isolated neutral Li–Re diatomic system, lowest electronic state found, head-on collision, by centre-of-mass energy
functional: scalar-relativistic PBE0
remark: not checked against measurements; lacks spin-orbit coupling, which matters here
distance of closest approach at 1 eV: 1.823 Å
distance of closest approach at 3 eV: 1.605 Å
distance of closest approach at 10 eV: 1.247 Å
distance of closest approach at 30 eV: 0.991 Å
distance of closest approach at 100 eV: 0.741 Å

KZrS2 (R-3m), r2SCAN structure
functional: LAK + Boltzmann transport with a constant relaxation time
remark: the same calculation in r2SCAN missed its lab check on Hall coefficients for a constant mean free path; the lattice has imaginary phonons at 295 K in one or more functionals; so anisotropic that a polycrystal's value can lie far from the mean
ordinary R_H (B ∥ a, B → 0, 295 K): -4.43 ×10⁻¹⁰ m³/C
ordinary part of the weak-field Hall coefficient at 295 K for H//c (R_H < 0 if electron-like): -2.97 ×10⁻¹⁰ m³/C
directional mean of the ordinary Hall coefficient for ω_cτ ≪ 1 at 295 K (R_H < 0 for electrons): -3.95 ×10⁻¹⁰ m³/C

bare (100) face of TiN, reaction CHO2* → H* + CO2 at a full inhibitor layer of HCOOH (bound by HCOOH → CHO2* + ½ H2; 5.6 per nm²), 1.78 nm² cell
functional: RPBE//r2SCAN+rVV10
remark: r2SCAN+rVV10 missed its lab check on layers' densities and losses; a higher saddle may lie on the way
E_a: 1.86 eV

single Na atom on unsupported graphene with a six-carbon hole (one ring) functionalized with F, one per rim atom on all 6 rim atoms
functional: rev-vdW-DF2 on r2SCAN+rVV10 geometries
remark: the same calculation in r2SCAN+rVV10 missed its lab check
E_sheet + E_free atom − E_sheet+atom at the most stable site: 1.46 eV
energy at the penetration transition state, referenced to the free atom: -1.16 eV
ΔE at the most stable site, relative to an adatom on the defect-free sheet: -0.75 eV
transition-state energy of through-layer migration, adatom on the pristine layer as reference: -0.45 eV

low quartz (silicon dioxide), B atom occupying a Si lattice site next to a F atom occupying an O lattice site, charge -1, spin 1/2, about C1 symmetry, nucleus: B with 3 O at 1.43 to 1.44 Å and 1 F at 1.48 Å, part of the defect, 3.45 Å from the atom with the most spin
functional: r2SCAN on HSE06 geometries
remark: this charge is never the stable one
¹¹B nuclear quadrupole coupling eQV_zz/h: 1.29 MHz
atomic spin population (Voronoi partitioning): 0.006 electrons

C2H5* decomposition to CH3* and CH2* over the Si-terminated (210) facet of TiSi (lattice parameters ordered b < c < a)
functional: optB88-vdW//rev-vdW-DF2
remark: the same calculation in rev-vdW-DF2 missed its lab check
E_a from the adsorbed reactant: 1.45 eV

monoclinic hafnium dioxide (P2_1/c), Mo interstitial, charge -3, spin 1/2, about C1 symmetry, nucleus: O with 3 Hf at 2.01 to 2.14 Å, 3.1 Å from the atom with the most spin
functional: DD-PBE0 on HSE06 geometries
remark: this charge is never the stable one
isotropic hyperfine interaction with the oxygen-17 nucleus: -18.8 MHz
axial component of the ¹⁷O hyperfine tensor, (A∥ − A_iso)/2: -5.45 MHz
¹⁷O quadrupole coupling constant: 1.09 MHz
atomic spin population (Voronoi partitioning): 0.054 electrons

monoclinic gallia, C atom occupying an O lattice site next to a C atom occupying an O lattice site, charge -2, on the O site with 3 Ga at 1.84 to 1.94 Å, atom: O with 4 Ga at 1.89 to 2.28 Å, 2.8 Å from the defect
functional: PBEsol ΔSCF on r2SCAN geometries
remark: such values missed their lab check
O 1s core-level shift relative to the same site in the perfect crystal: -1.22 eV
O 1s BE shift referenced to the mean over O sites in the pristine host: -1.11 eV

CCHCHCHCH ring adsorbed on Ni(111)
functional: optB88-vdW//rev-vdW-DF2
remark: the same calculation in rev-vdW-DF2 missed its lab check
formation energy with CH4(g) and H2(g) as reference states: 5.46 eV

single Ru adatom on the W(110) surface whose outermost layer is one-quarter Cu
functional: RPBE
remark: not checked against measurements; the added element's arrangement is assumed
lowest hopping diffusion barrier: 1.278 eV
barrier for replacement of a surface-layer atom by the adatom (exchange process): 1.039 eV

3C-carborundum, In atom occupying a C lattice site, charge +2, 3 unpaired electrons, no free-carrier scattering, 1e20 defects/cm³
functional: PBEsol (partly with r2SCAN force constants) + T-matrix and Boltzmann transport
remark: the same calculation in r2SCAN missed its lab check on dopants that give free carriers; the defect's scattering is probably a little low; leaves out scattering by the defect's spin or reorientation; from a small supercell, whose images affect the defect strongly
mean phonon-defect scattering rate τ⁻¹ at a frequency of 2 THz: 6.8 ns⁻¹
mean phonon-defect scattering rate τ⁻¹ at a frequency of 3 THz: 230 ns⁻¹
mean phonon-defect scattering rate τ⁻¹ at a frequency of 4 THz: 24 ns⁻¹
mean phonon-defect scattering rate τ⁻¹ at a frequency of 6 THz: 51 ns⁻¹
mean phonon-defect scattering rate τ⁻¹ at a frequency of 8 THz: 160 ns⁻¹
mean phonon-defect scattering rate τ⁻¹ at a frequency of 12 THz: 170 ns⁻¹

gas-phase reaction AlH2(NiPr2) → AlH + HNiPr2
functional: CCSD(T)//PBE0-D3(BJ)
remark: not checked against measurements
ΔH‡ (298 K), one step: 264.9 kJ mol⁻¹